Calculated properties

When V3Pd in Cmmm is calculated with SCAN+rVV10 (remark: doubtful: it includes the strain energy of another functional's geometry), the formation energy from the elements is -0.1 eV atom⁻¹.